{"formula": "La3 O3 Sb1", "sg": "C2/m", "xc": "DFT-r2SCAN", "mean distance from Sb to its 21 nearest neighbours [Å]": 3.805}